Simulation summary

According to DSH, orthorhombic HgLi2GeS2Se2 in Fmm2 ((001) biaxial strain, ε = -2%) has a calculated Eg (direct) of 2.813 eV.